Task: estimate the r2SCAN+rVV10 result for Rb2CoTe2 [Ibam].
Answer: magnetic moment 0.00 Bohr magnetons per atom